Calculated properties

r2SCAN on r2SCAN+rVV10 geometries gives a free-standing (-111) slab of monoclinic (P21/c) HfO2 with 6 cation layers (with 2 H2O taken up on each face, doped with 1 Ti for Hf per 44 Å² cell, dopants in the second cation layer) (remark: the same calculation in r2SCAN+rVV10 missed its lab check) a ΔE_seg(Ti) referenced to the slab centre (favourable if < 0) of -0.003 eV per Ti.

r2SCAN+rVV10 predicts that a free-standing (110) film of 6 cation layers cut from rutile (P42/mnm) SnO2 (2×1 cell, bare, doped with 1 Ti for Sn per 43 Å² cell, dopants in the outermost cation layer) (remark: this method missed its lab check) has a ΔE_seg(Ti) referenced to the slab centre (favourable if < 0) of -0.602 eV per Ti.